[HSEsol] Mo2VSe5Te, sheet (remark: doubtful): conduction band minimum below the vacuum level = 5.2 eV
[HSE06 hybrid DFT] hexagonal perovskite cesium vanadium trichloride, (10-10) facet, 12.4 Å film (remark: not the ground state): conduction band minimum below the vacuum level = 0.8 eV